First-principles data

ferroelectric orthorhombic HfO2, substitutional silicon impurity at the hafnium site, charge -1, spin 1/2, about C1 symmetry, nucleus: O with 1 Si at 1.71 Å and 2 Hf at 2.11 to 2.23 Å, 1.71 Å from the atom with the most spin
functional: DD-PBE0 on HSE06 geometries
remark: the electron may be partly the host's own
isotropic hyperfine parameter a for ¹⁷O: -52.6 MHz
A_dip(¹⁷O) (A∥ = A_iso + 2A_dip): -7.69 MHz
quadrupolar coupling constant χ of oxygen-17: 3.28 MHz
Voronoi spin population of the atom: 0.049 electrons

alpha-quartz SiO2, vacancy–arsenic defect pair (V_O–As_Si), charge 0, spin 1/2, about C1 symmetry, nucleus: O with 1 Si at 1.62 Å and 1 As at 1.78 Å, 3.91 Å from the atom with the most spin
functional: PBEsol on HSE06 geometries
isotropic hyperfine parameter a for ¹⁷O: -16.6 MHz
A_dip(¹⁷O) (A∥ = A_iso + 2A_dip): -3.17 MHz
quadrupolar coupling constant χ of oxygen-17: -6.54 MHz
Voronoi spin population of the atom: 0.016 electrons